compound, symmetry, method, effective mass of electrons [m_0]
InGa5Te3Se3, Cm, HLE17, 0.33